First-principles data

1. glassy InGaZnO4, O atom (neighbours Ga at 1.91 Å (which has 4 O), In at 2.21 Å (4 O), In at 2.33 Å (6 O), In at 2.42 Å (6 O); 1.95 Å from the defect) at an O vacancy (charge +2; the missing O was bonded to 3 In and 1 Zn; nearest metals In at 2.2 Å, Zn at 2.3 Å, In at 2.4 Å, In at 2.6 Å and Ga at 3.1 Å), 1 eV broadening, energy scale calibrated to ZnO's measured peak: r²SCAN with half a core hole (remark: not checked against measurements; a learned potential made the glass) peak absorption cross section at the oxygen K edge (1st peak out of 3) 1.20 Mb, O K-edge absorption cross section at the 2nd of 3 peaks 1.14 Mb, σ_peak (O K-edge XAS, peak 3 of 3) 0.44 Mb